Formula; Symmetry; Case; Functional; Result
ZrMgSb(100) surface; #129; 10.8-Å-thick slab; DFT-PBEsol; E_vac − E_F 3.95 eV
Mg4SSe3; Pmn21; P substituting for S, 1 in 4; DFT-HSE06; "calculated largest spacing between adjacent energy levels near the Fermi level 2.039 eV; calculated energy gap between occupied and unoccupied states 1.425 eV; total magnetization of the cell 1 μ_B; largest atomic spin magnetic moment 0.474 μ_B"
IrO2; Pa-3; Pd substituting for Ir, 1 in 16; DFT (LDA); N(E) within ~0.4 eV of E_F 0.611 states/eV per atom
Ba3Ge2Si2; #71; Ge(i)^{0} center, 35-atom host supercell; HISS; N(E) within ~0.4 eV of E_F 0.339 states/eV per atom